Simulation summary

TiAg2In [No. 10]
functional: DFT-LDA
remark: doubtful: it includes the strain energy of another functional's geometry
ΔHf: -0.01 eV atom⁻¹

PtPdTl [No. 12]
functional: PET-OMat-S (machine-learned potential)
ΔHf: -0.10 eV atom⁻¹

GaB2 [P6/mmm]
functional: rVV10
mean atomic volume: 9.8 Å³ per atom

Li2ZnThTe4 [No. 10]
functional: r2SCAN meta-GGA
ΔHf: -1.01 eV atom⁻¹

Po3Se2S4 [P1]
functional: rVV10
ΔHf: -0.08 eV atom⁻¹

Ga3AlP2As2 [No. 160], +1% biaxial strain in the (11-20) plane
functional: r2SCAN meta-GGA
energy relative to the unstrained structure: 2.353 meV per atom
average in-plane stress (tensile positive): 1.730 GPa

Ti5Al [Cmmm]
functional: TM
ΔHf: -0.16 eV atom⁻¹

RbLi2BiBr3Cl3 [P1], +0.5% biaxial strain in the (100) plane
functional: HISS
calculated bandgap energy: 4.81 eV

Hf4Fe [No. 87], at 6 GPa
functional: r2SCAN meta-GGA
remark: without LO-TO splitting
highest phonon wavenumber at q = 0 (without LO–TO splitting): 196 cm⁻¹

Bi2S2Se [No. 166], +1.6% uniaxial strain along [1-100], other dimensions held
functional: rVV10
energy relative to the unstrained structure: 1.874 meV per atom
longitudinal stress in uniaxial tension (+) or compression (−): 1.327 GPa

CdZnSi2As4 [No. 82]
functional: r2SCAN meta-GGA
ΔHf: -0.23 eV atom⁻¹

Ta2MoLi [P4/mmm]
functional: HSE06 hybrid DFT
lowest zone-center optical phonon frequency (negative if imaginary): 82.94 cm⁻¹